Computed values

Formula & Space group & Case & Theory & Result \\
\hline
LaScIr & P4/nmm & (111) surface & r2SCAN+rVV10 & E$_{vac}$ − E$_{F}$ 3.41 eV \\
orthorhombic TaW$_{3}$BeB$_{3}$ & Pmm2, orthorhombic & - & DFT-r2SCAN & theoretical density 14.89 g/cc; energy relative to the most stable decomposition products 11 meV/atom; atomization energy per atom 7.28 eV per atom; DOS at E$_{F}$ 0.28 per eV per atom \\
rhombohedral Nb$_{3}$Mo$_{3}$SnSi & R3, rhombohedral & (10-11)-oriented surface & DFT-r2SCAN & surface energy γ 2.38 J/m^2 \\
Ag2Ga2SeS3 & C2 & - & DFT-r2SCAN & theoretical density 4.94 g/cc; energy relative to the most stable decomposition products 3 meV/atom; atomization energy per atom 3.46 eV per atom \\
tetragonal LuCu$_{2}$O$_{4}$ & I4$_{1}$/a, tetragonal & - & DFT-HSE06 & calculated E$_{g}$ 2.08 eV \\
orthorhombic Y$_{2}$ZrPd$_{3}$Al$_{3}$ & Amm2, orthorhombic & (100)-oriented surface, slab: large & DFT-r2SCAN & r²SCAN adsorption energy of O -3.657 eV \\
hexagonal Y$_{7}$Au$_{3}$ & P6$_{3}$mc, hexagonal & - & DFT-r2SCAN & ΔE$_{f}$ -0.60 eV per atom \\
InSiTe3 & P-31m & - & evGW0 from r2SCAN & minimum direct band gap (evGW0) 1.39 eV \\
triclinic Ni$_{9}$O$_{10}$ & P-1, triclinic & - & r2SCAN+U+rVV10 & site magnetic moment (max.) 1.66 μB; volume magnetization μ$_{0M}$ 0.00 T; energy of the lowest non-ferromagnetic order relative to the ferromagnetic state -68 meV per magnetic atom \\
orthorhombic NbMo$_{3}$B$_{4}$ & Amm2, orthorhombic & (211)-oriented surface & BEEF-vdW, on RPBE's structures & E$_{ads}$(H) from BEEF-vdW -0.41 eV; BEEF-vdW adsorption energy of CO -1.48 eV; hydrogen adsorption energy minus CO adsorption energy calculated with the BEEF-vdW functional 1.07 eV \\
rhombohedral SrHfAs$_{2}$ & R-3m, rhombohedral & (10-14)-oriented surface & RPBE & E$_{ads}$ of CO (RPBE) -0.67 eV \\
tetragonal CaCuF$_{4}$ & I4/mcm, tetragonal & ion: F, by: vacancy, directions: 1 & HSE06 (on a learned potential's structures, which DFT didn't relax again where its forces were small, with any size correction from that potential's own relaxations, and in HSE06's lattice) & F vacancy migration barrier along the lowest-energy path (HSE06) 0.228 eV \\